* tetragonal GaAlTl2Se4 [#121]: PBEsol+D3 (remark: doubtful: the cell and its end members may not have kept one structure) energy relative to the composition-weighted average of TlGaSe2 and TlAlSe2 in their I4/mcm forms 0.823 meV/atom